RPBE on rescaled r2SCAN geometries run on cubic Al3Sc (space group Pm-3m), isolated 0.61 nm thick (100) slab, 3 atomic layers, Al-terminated on both sides, ordered F adlayer of 6 atoms/nm² on the top surface (remark: this method missed its lab check on elements' work functions) finished: (Φ_top + Φ_bottom)/2 = 4.14 eV
PBE0-D3(BJ) on r2SCAN+rVV10 geometries run on methylated silica glass (SiCOH) with three Si atoms for every two methyl groups (simulation cell Si27C18O45H54), reaction Si-CH3 + H2O → Si-OH + CH4 of one molecule with one Si-CH3 bond, 3 typical bonds, averaged (remark: the same calculation in r2SCAN+rVV10 missed its lab check on reaction energies; the glass is a bond-switching model) finished: reaction energy (relative to the gas-phase molecule and pristine glass, by-product in the gas phase, negative if exothermic) = -1.08 eV
optB88-vdW//rev-vdW-DF2 run on reaction Ru(PhEt)(chd)* → Ru(chd)* + PhEt* on Ru(0001) precovered with 7.5 NH per nm², 1.59 nm² cell, PhEt: ethylbenzene, chd: 1,3-cyclohexadiene (remark: the same calculation in rev-vdW-DF2 missed its lab check on clean surfaces' barriers; the clean surface's value is doubtful; DFT didn't follow the whole path; it binds differently on the clean surface) finished: change in transition-state energy from the clean surface, with both energies relative to the gas = 0.67 eV
ωB97M-V/SMD//B3LYP-D4 run on Si(OH)F-Si + HF2⁻ reaction in water (Si–Si cleavage, (100)-like edge of the H-capped Si10 cage), with 3 extra explicit water molecules and 1 M etchant, via an associative route (remark: this method missed its lab check) finished: electronic energy of the entrance-channel complex relative to the separated-reactant asymptote = -47.5 kJ/mol, electronic energy of transition state 1 (silicon–fluorine bond formation) referenced to the infinitely separated reactants = -36.2 kJ/mol, electronic energy of adduct IM1 with respect to the separated reactants = -67.8 kJ/mol, electronic energy of the second transition state (Si–Si bond breaking) with respect to the isolated reactants = -35.1 kJ/mol, electronic energy of the post-cleavage intermediate Int2 (new ligand on the central atom) relative to the separated-reactant asymptote = -36.9 kJ/mol, E_elec(TS3, H transfer) − ΣE_elec(isolated reactants) = -21.9 kJ/mol
binary-encounter-Bethe (BEB) theory on Hartree-Fock orbitals with an ωB97M-V threshold run on gaseous Te(SMe)2, name: bis(methanethiolato)tellurium (remark: not checked against measurements) finished: total cross section for ionization by electron impact at 70 eV = 18.2 Å², total cross section for ionization by electron impact at 100 eV = 17.0 Å², total cross section for ionization by electron impact at 200 eV = 12.7 Å², total cross section for ionization by electron impact at 500 eV = 7.14 Å², total cross section for ionization by electron impact at 1000 eV = 4.25 Å²
ωB97X-D3(BJ) run on association complex formed by Ta(CH3)3Cl2 and BH3 in the gas phase before they exchange ligands to yield TaH(CH3)3Cl and BH2Cl, 2S+1 = 1 finished: boron–chlorine distance for the bond that the reaction forms = 3.50 angstrom, Mayer bond order of the B–Cl bond formed in the reaction = 0.00
HSE06 on r2SCAN+rVV10 geometries run on polar orthorhombic (Pca21) HfO2 with Al on 6.25% of the cation sites and compensating vacancies on 1.56% of the O sites, (111) film at -1% biaxial strain, one quasi-random Hf30Al2O63 cell, uniform polarization reversal through the tetragonal structure (remark: the tetragonal structure is distorted) finished: calculated Eg (at the transition state) = 5.5 eV
a collision-limit estimate on PBE0-D3(BJ) run on gas-phase reaction MoO2Br2 → MoOBr2 + O (remark: not checked against measurements) finished: log10 of an upper bound on the high-pressure rate constant in s⁻¹ at 200 °C = -44.5, log10 of an upper bound on the high-pressure rate constant in s⁻¹ at 300 °C = -33.6, log10 of an upper bound on the high-pressure rate constant in s⁻¹ at 400 °C = -25.9
optB88-vdW//r2SCAN+rVV10 run on bare Mo(110) slab, reaction Mo(NtBu)2(NMe2)2 → Mo(NtBu)(NMe2)2* + NtBu* (Mo(NtBu)2(NMe2)2 = bis(tert-butylimido)bis(dimethylamido)molybdenum) at a full inhibitor layer of acetic acid (bound by AcOH → C2H3O* + O* + ½ H2; 3.9 per nm²), surface cell area 1.54 nm² (remark: not checked against measurements; an unconfirmed saddle; the inhibitors move aside, over an unknown barrier) finished: apparent activation energy relative to the separated reactants = 0.46 eV, ΔE‡ (from the adsorbed state) = 1.68 eV, change in transition-state energy on inhibition, inhibited minus uninhibited, most favourable site on each surface = 4.68 eV
RPA@PBEsol//r2SCAN+rVV10 run on RuCp2 adsorbed on TiN(111), with a full layer of NH in the places of the next N, coverage 1.08 per nm², intact (remark: not checked against measurements; an idealized termination) finished: adsorbate binding energy Eb (more negative = stronger binding) = -0.54 eV
rev-vdW-DF2 run on PH3(ads) on β-Mo2N(001) (Mo/N-term.) (remark: this method missed its lab check) finished: adsorption energy ΔE_ads (exothermic negative) = -1.27 eV
ωB97M-V//ωB97X-D3(BJ) run on gas-phase dissociation RuCpH(CO) → RuH(CO) + Cp (remark: not checked against measurements) finished: energy required to break the bond at T = 0 K = 3.75 eV
r²SCAN run on InGaZnO4 (amorphous), Ga atom (bonded to 4 O at 1.83 to 1.93 Å), pristine, quenched model 6 (remark: such values missed their lab check; a learned potential made the glass) finished: NQCC C_Q for Ga-71 = 17.6 MHz, EFG tensor asymmetry = 0.79
optB88-vdW//rev-vdW-DF2 run on SiF2I2 adsorbate on NiSi2(111), Si-terminated (remark: the same calculation in rev-vdW-DF2 missed its lab check) finished: adsorption energy ΔE_ads (exothermic negative) = -0.61 eV, E_f (vs. HF(g), SiH4(g), HI(g), H2(g)) = -4.50 eV
r2SCAN+rVV10 run on α-cristobalite SiO2(101) with 4.9 single silanols per nm², Si atom (in C3H8Si; bonded to 3 C, and to O of the surface) of the adsorbed product of the step O-SiMe3* + H → O-SiMe2(CH2)* + H2 (earlier: SiMe3(NMe2) binds at O-H and loses NMe2 as HNMe2), coverage 0.61 per nm² (remark: the product may have lower forms) finished: d_min(Si–C) = 1.85 angstrom, longest Si–C bond length = 1.86 angstrom, silicon–oxygen bond distance to the surface = 1.65 angstrom, vertical distance above the highest heavy atom of the adsorbate-free surface = 1.3 angstrom
GGA-PBEsol run on Σ83 (119)[1-10] symmetric tilt grain boundary in fluorite CoSi2 (remark: not checked against measurements; may include another fault beside the boundary; a lower structure may exist) finished: interfacial energy of the grain boundary = 1.077 J m⁻²
PBEsol ΔSCF on r2SCAN+rVV10 geometries run on bare RuAl(110) surface, C atom (bonded to 3 H and C) of intact adsorbed BuSH, adsorbed at a surface density of 1.00 × 10¹⁴ per cm² (remark: its lab check passed, but had no case like this; at best metastable, as a reacted form is lower) finished: C 1s binding energy (referenced to the Fermi level, calibrated to one measured line) = 284.47 eV
r2SCAN+rVV10 run on 4-atom Ru cluster on CH3-covered Si(111) with full coverage of one CH3 on each top-layer Si atom, most stable structure located, not reacted with the substrate (remark: this method missed its lab check; a much lower form may have been missed; rests on an intact structure that is metastable against reacting with the surface) finished: E_frag (2 + 2 atoms, fragments adsorbed) = 4.76 eV
ωB97M-V//ωB97X-D3(BJ) run on gas-phase dissociation MoCpCl2⁻ → MoCl2⁻ + Cp (remark: not checked against measurements) finished: energy of dissociation at 0 K = 3.22 eV
RPBE run on hcp Co (space group P6_3/mmc), Mn–vacancy pair moving on the Co sublattice, path: the lowest for long-range travel (remark: a rival form or path lies close; this method missed its lab check) finished: migration energy Em at ΔV/V0 = -1.5% (hydrostatic) = 0.901 eV, migration energy Em at ΔV/V0 = +1.5% (hydrostatic) = 0.773 eV, activation energy for migration under -2% biaxial strain in the (001) plane = 0.881 eV, activation energy for migration under +2% biaxial strain in the (001) plane = 0.790 eV, migration energy at -1% strain under uniaxial stress along [100], most favorable orientation = 0.794 eV, migration energy at +1% strain under uniaxial stress along [100], most favorable orientation = 0.801 eV
rev-vdW-DF2 with HSE06 band edges run on monoclinic HfO2, B substituting for O, 4e Wyckoff site, 3 Hf + 1 O neighbours, mean distance 2.19 Å, chemical potentials set to the elemental phases (remark: not checked against measurements) finished: defect formation energy at mid-gap = 6.17 eV, lowest-formation-energy charge state at midgap = 3 e
r2SCAN+rVV10 on rescaled rev-vdW-DF2 geometries run on Sn in place of one Ni atom 4.0 Å below the ferromagnetic Ni(111) surface (remark: the same calculation in rev-vdW-DF2 missed its lab check on pure metals) finished: substitution energy (Sn taken from solid α-Sn, Ni returned to ferromagnetic solid Ni) = 0.15 eV
RPBE//rev-vdW-DF2 run on Cu(111) with adsorbed OC(O)C(O)CC(O)O (remark: the same calculation in rev-vdW-DF2 missed its lab check) finished: ΔEf (vs. H2O(g), CH4(g), H2(g)) = 11.34 eV
transition-state theory on r2SCAN+rVV10 run on a-SiCN:H with 39 at.% H (modeled as Si36N22C28H54), one HCl molecule, bottleneck in one amorphous cell, ringed by 9 Si, 6 C and 3 N atoms, centred 2.03 Å from the closest atom of the unperturbed matrix, shortest contact d(H–C) = 1.95 Å (remark: not checked against measurements; the glass is a bond-switching model; may hold only below about 10^4 Pa; for the intact gas, which may also react with the glass; the top is approximate, as no saddle converged; uncertain by an order of magnitude or more; a real film may be far more permeable) finished: cell-specific log10 permeability (mol/(m s Pa), dilute gas, T = 25 °C) = -25.6
PBEsol + Boltzmann transport with a constant mean free path run on orthorhombic Lu2AlSi2 (space group Immm), relaxed using the r2SCAN functional, a the shortest axis and c the longest (remark: the same calculation in r2SCAN missed its lab check; so anisotropic that a polycrystal's value can lie far from the mean) finished: ordinary Hall coefficient R0 at 295 K in a weak field parallel to a (negative for electron-like carriers) = 4.65 ×10⁻¹⁰ m³/C, 295 K ordinary Hall coeff. (low field, B along b, − for electrons, + for holes) = 4.96 ×10⁻¹⁰ m³/C, ordinary weak-field Hall coefficient at 295 K with the field along the c axis (negative for electron-like carriers) = 2.91 ×10⁻¹⁰ m³/C, ordinary Hall coefficient R0 in the weak-field limit at 295 K, averaged over directions (negative for electron-like carriers) = 4.17 ×10⁻¹⁰ m³/C
DD-r2SCAN run on α-Al2O3 (space group R-3c), Rh on Al's site, net spin 2 μB at charge +2 and 1 μB at charge +1 finished: mass-weighted displacement ΔQ between charge states +2 and +1 = 1.10 amu^½ Å, maximum atomic displacement between charge states +2 and +1 = 0.13 angstrom
a collision-limit estimate on r2SCAN-D4//PBE0-D3(BJ) run on gas-phase reaction In(NMe2)2(OiPr) → In(NMe2)(OiPr) + NMe2 (remark: not checked against measurements) finished: log10 of an upper bound on the high-pressure rate constant in s⁻¹ at 200 °C = 0.1, log10 of an upper bound on the high-pressure rate constant in s⁻¹ at 300 °C = 3.6, log10 of an upper bound on the high-pressure rate constant in s⁻¹ at 400 °C = 6.0
B2GP-PLYP-D3(BJ)//ωB97X-D3(BJ) run on gas-phase dissociative electron attachment e⁻ + HfMe(OMe) → HfMe + OCH3⁻ (remark: not checked against measurements) finished: Eth (thermochemical, 0 K) = 3.79 eV
binary-encounter-Bethe (BEB) theory on Hartree-Fock orbitals with an ωB97M-V threshold run on gaseous Ir(thd), name: (2,2,6,6-tetramethyl-3,5-heptanedionato)iridium (remark: not checked against measurements; Hartree-Fock's electronic state may differ from DFT's) finished: total cross section for ionization by electron impact at 8 eV = 0.396 Å², total cross section for ionization by electron impact at 10 eV = 1.42 Å², total cross section for ionization by electron impact at 12 eV = 2.85 Å², total cross section for ionization by electron impact at 15 eV = 5.82 Å², total cross section for ionization by electron impact at 20 eV = 13.1 Å², total cross section for ionization by electron impact at 30 eV = 24.2 Å²
GGA-PBEsol run on anatase-phase TiO2 in which 1 In and 1 V replace Ti atoms in a cell of 8 formula units, lowest arrangement found, stress-free, space group Cmm2, the ideal anatase cell's axes a ≤ b (remark: not checked against measurements; includes local shifts around the defects) finished: mean polar displacement Δ_Ti along a = 0.000 angstrom, mean polar displacement Δ_Ti along b = 0.000 angstrom, mean Ti polar displacement ⟨uc⟩ = 0.003 angstrom
PBE0-D3(BJ)//ωB97X-D3(BJ) run on gas-phase dissociative electron attachment e⁻ + MeOH → CH2OH + H⁻, parent molecule: methanol (remark: not checked against measurements) finished: Eth (thermochemical, 0 K) = 3.32 eV
DD-r2SCAN run on monoclinic ZrO2 (space group P2_1/c), Cr substituting for Zr, M_tot = 3 μ_B at q = -1, M_tot = 4 μ_B at q = -2 (remark: one vibration describes it poorly; the host also self-traps holes; such values missed their lab check) finished: PL FWHM (0 K, hole capture, initial charge -2) = 0.46 eV